Calculated properties

PbSnSeTe in Amm2, no. 38, +1% (010) biaxial strain
functional: r²SCAN+rVV10
remark: doubtful: the gap is so narrow that the bands may be crossed or inverted
calculated minimum direct energy gap: 0.663 eV

YScPt in P4/nmm, no. 129
functional: HSE06
formation energy from the elements: -1.02 eV atom⁻¹

Cd2Hg4SeS5 in Cm
functional: HSEsol
remark: doubtful: it includes the strain energy of another functional's geometry
CdHg<sub>2</sub>S<sub>3</sub>–CdHg<sub>2</sub>Se<sub>3</sub> mixing energy (Cmc21 endmembers as reference): 3.923 meV atom⁻¹

TiSn<sub>3</sub>Se<sub>8</sub> in P2/m, no. 10, [100] axis strained uniaxially by +2.4%
functional: r²SCAN+D3(BJ)
a-axis lattice constant: 6.744 angstrom
unit cell dimension b: 3.745 angstrom
lattice constant c: 12.10 angstrom
volumetric mass density: 5.628 g cm⁻³
average nearest-neighbor distance: 2.657 angstrom
d<sub>min</sub>(Se–first shell): 2.587 angstrom

Ca<sub>6</sub>Al<sub>3</sub>GaAs<sub>8</sub> in P1, no. 1
functional: HSE06
calculated band gap E<sub>g</sub>: 1.65 eV

CsRbLiAlH6 in P3m1
functional: PBEsol
v<sub>L</sub> (polycrystal): 3.614 km/s
polycrystalline transverse sound velocity: 2.164 km/s
elastic Debye temperature θ<sub>D</sub>: 289.8 K

Sc2NbZn in P4/mmm, on the lattice of Sc2ZrZn
functional: BLYP
DOS near E<sub>F</sub> (about ±0.2 eV): 1.060 states/eV per atom
Fermi-surface average of v<sub>F</sub>: 2.791 10⁵ m/s

K2CdZrO4 in I-4
functional: LAK
remark: doubtful: it includes the strain energy of another functional's geometry
formation energy from the elements: -2.37 eV atom⁻¹